First-principles data

[ωB97M-V//ωB97X-D3(BJ)] electron-attachment-induced fragmentation of vapor-phase BHFCl into BFCl⁻ and neutral H (remark: not checked against measurements): E_th (thermochemical, 0 K) = 3.11 eV
[r2SCAN-D4//ωB97X-D3(BJ)] electron-attachment-induced fragmentation of vapor-phase NbH4 into NbH3⁻ and neutral H (remark: not checked against measurements): E_th (thermochemical, 0 K) = 1.25 eV
[CCSD(T)//ωB97X-D3(BJ)] process e⁻ + AlF(OH)2 → AlF(OH) + OH⁻ (dissociative attachment, gas phase) (remark: not checked against measurements): E_th (thermochemical, 0 K) = 3.75 eV
[CCSD(T)//ωB97X-D3(BJ)] gas-phase dissociative ionization e⁻ + SiMe3(O2CH) → SiMe3⁺ + O2CH + 2 e⁻ (remark: not checked against measurements): E_th (thermochemical, 0 K) = 11.77 eV
[ωB97M-V//ωB97X-D3(BJ)] reaction WO2(OH)2(g) + e⁻ → WO2(OH)⁺(g) + OH⁻(g) + e⁻ (remark: not checked against measurements): E_th (thermochemical, 0 K) = 12.59 eV
[r2SCAN-D4//ωB97X-D3(BJ)] TaOF2⁺ formation from gas-phase TaOF3 (e⁻ + TaOF3 → TaOF2⁺ + F + 2e⁻) (remark: not checked against measurements): E_th (thermochemical, 0 K) = 15.55 eV
[PBE0-D3(BJ)//ωB97X-D3(BJ)] SnCl2(OAc)⁺ formation from gas-phase SnCl3(OAc) (e⁻ + SnCl3(OAc) → SnCl2(OAc)⁺ + Cl + 2e⁻) (remark: not checked against measurements): E_th (thermochemical, 0 K) = 11.08 eV
[B2GP-PLYP-D3(BJ)//ωB97X-D3(BJ)] the gas-phase dissociative ionization e⁻ + SnCp(OH) → SnCp⁺ + OH + 2 e⁻ (remark: not checked against measurements): E_th (thermochemical, 0 K) = 9.11 eV
[PBE0-D3(BJ)//ωB97X-D3(BJ)] gas-phase dissociative electron attachment e⁻ + TiCpMe → TiCp⁻ + CH3 (remark: not checked against measurements; a ground state's spin is unsure): E_th (thermochemical, 0 K) = 2.57 eV
[CCSD(T)//ωB97X-D3(BJ)] the gas-phase dissociative ionization e⁻ + ReO(OH) → Re(OH)⁺ + O + 2 e⁻ (remark: not checked against measurements; a large triples correction): E_th (thermochemical, 0 K) = 14.46 eV
[B2GP-PLYP-D3(BJ)//ωB97X-D3(BJ)] TaF2⁺ formation from gas-phase TaHF2 (e⁻ + TaHF2 → TaF2⁺ + H + 2e⁻) (remark: not checked against measurements; a ground state's spin is unsure): E_th (thermochemical, 0 K) = 11.14 eV
[B2GP-PLYP-D3(BJ)//ωB97X-D3(BJ)] the gas-phase dissociative ionization e⁻ + CF2=CFCH=CH2 → CH2CHCCF2⁺ + F + 2 e⁻, parent molecule: 1,1,2-trifluoro-1,3-butadiene (remark: this method's mean absolute error is over its lab check's limit): E_th (thermochemical, 0 K) = 13.29 eV
[r2SCAN-D4//ωB97X-D3(BJ)] the gas-phase dissociative ionization e⁻ + SrI2 → SrI⁺ + I + 2 e⁻ (remark: not checked against measurements): E_th (thermochemical, 0 K) = 9.22 eV
[r2SCAN-D4//ωB97X-D3(BJ)] gas-phase dissociative ionization e⁻ + Me2S2 → CH3SS + CH3⁺ + 2 e⁻, parent molecule: dimethyl disulfide (remark: not checked against measurements): E_th (thermochemical, 0 K) = 12.32 eV
[PBE0-D3(BJ)//ωB97X-D3(BJ)] gas-phase dissociative ionization e⁻ + La(vinyl)Cl2 → LaCl2 + C2H3⁺ + 2 e⁻ (remark: not checked against measurements): E_th (thermochemical, 0 K) = 12.02 eV
[ωB97M-V//ωB97X-D3(BJ)] dissociative (e,2e) reaction of gas-phase NbF2Cl leading to neutral NbF2 and the Cl⁺ ion (remark: not checked against measurements): E_th (thermochemical, 0 K) = 17.41 eV